DFT results

As3Ga5InP3 in P31m, (10-10) face, 18.1 Å thick / PET-OMat-S (machine-learned potential) / surface formation energy 0.47 J/m²
alpha-MnTe in P63/mmc, (11-20) surface, 8.4 Å film / PBEsol (remark: not the ground state; doubtful: it includes the strain energy of another functional's geometry) / surface formation energy 0.68 J/m²
Be2CaGe2 in P4/nmm, (100) face, 6.1 Å thick / SevenNet-0 (machine-learned potential) / surface formation energy 0.72 J/m²
AlCu in P4/mmm, (110) face, 3.9 Å thick / PBEsol / surface formation energy 1.33 J/m²
BeS3Zn2 in P3m1, (11-20) face, 5.5 Å thick / PBEsol / surface formation energy 0.57 J/m²
α-TeO2 in P41212, (001) surface, 9.3 Å film / LDA (remark: doubtful: it includes the strain energy of another functional's geometry) / surface formation energy 0.77 J/m²
Hg2SSe in P3m1, (11-20) face, 6.4 Å thick / PBEsol / surface formation energy 0.20 J/m²
palladium in Fm-3m, (111) face, 13.4 Å thick / PET-OMat-S (machine-learned potential) / surface formation energy 1.27 J/m²; vs experiment: Pd (fcc, Fm-3m): mean surface energy 2.1 J/m²
Al2PSb in P3m1, (11-20) face, 8.2 Å thick / MACE-MPA-0 (machine-learned potential) / surface formation energy 0.44 J/m²
Al2CoNi in P4/mmm, (110) face, 4.0 Å thick / PBE (remark: doubtful: it includes the strain energy of another functional's geometry) / surface formation energy 1.88 J/m²
hafnium titanate in C2/m, (100) face, 15.4 Å thick / MACE-MPA-0+D3(BJ) (machine-learned potential) / surface formation energy 1.16 J/m²
BeO2Zn in P3m1, (11-20) face, 4.5 Å thick / PBE / surface formation energy 0.69 J/m²
GeNbNi2 in Pmmn, (100) face, 6.0 Å thick / PET-MAD-S 1.6 (machine-learned potential) / surface formation energy 2.17 J/m²
AsIr2S2Sb in P21, (001) face, 11.8 Å thick / PET-MAD-S 1.6 (machine-learned potential) / surface formation energy 1.26 J/m²
TiP in P63/mmc, (11-20) surface, 8.6 Å film / PBEsol / surface formation energy 1.96 J/m²
rutile-type silica, (100) face, 10.5 Å thick / RPBE / surface formation energy 0.89 J/m²; vs experiment: SiO2 (amorphous, fused silica): mean surface energy 0.3 J/m² (approximate, solid-vapour)